Computed values

Pd3Te2 in Ibam, orthorhombic, (010) surface plane, 10.9 Å thin film by HSE12 => N(E) within ~0.2 eV of E_F 0.479 states/eV per atom
Sc3Sb2S in P-3m1, trigonal, (11-20) surface plane, 7.8 Å thin film by HSE06 hybrid DFT => N(E) within ~0.2 eV of E_F 0.338 states/eV per atom
Ni5Pt4 in I4/mmm, tetragonal, (100) surface plane, 3.9 Å thin film by DFT (PBEsol) => N(E) within ~0.2 eV of E_F 1.706 states/eV per atom, spin polarisation in the vicinity of the Fermi level -73.31 %, largest single-site spin moment (m_max) 0.868 μ_B
Zn3Cu2 in Fdd2, orthorhombic, (100) surface plane, 8.7 Å thin film by r2SCAN meta-GGA => N(E) within ~0.2 eV of E_F 0.300 states/eV per atom
PdRhIr in P-3m1, trigonal, (10-10) surface plane, 9.4 Å thin film by HSE06 hybrid DFT => N(E) within ~0.2 eV of E_F 0.894 states/eV per atom
LaSrO4 in Cm, monoclinic, (010) surface plane, 4.1 Å thin film by HISS => N(E) within ~0.2 eV of E_F 0.647 states/eV per atom
SnAg4Se5, film, in (001) orientation,, thickness ≈ 8 Å by SOGGA => N(E) within ~0.2 eV of E_F 0.561 states/eV per atom
InAu4Sc2Mg, film, in (11-20) orientation,, thickness ≈ 12 Å, indexed as {110} in the underlying cubic cell by r2SCAN meta-GGA => N(E) within ~0.2 eV of E_F 0.507 states/eV per atom
ScGe, (001) film, about 10 Å thick by DFT (PBEsol) => N(E) within ~0.2 eV of E_F 0.767 states/eV per atom
CrMo, film, in (110) orientation,, thickness ≈ 10 Å by r2SCAN meta-GGA => N(E) within ~0.2 eV of E_F 0.854 states/eV per atom
RhMo2V3 in P4/mmm, tetragonal, (101) surface plane, 11.5 Å thin film by BEEF-vdW => N(E) within ~0.2 eV of E_F 0.957 states/eV per atom
Ca2Sr5 in C2/c, monoclinic, (001) surface plane, 10.6 Å thin film by r2SCAN meta-GGA (remark: doubtful) => N(E) within ~0.2 eV of E_F 1.417 states/eV per atom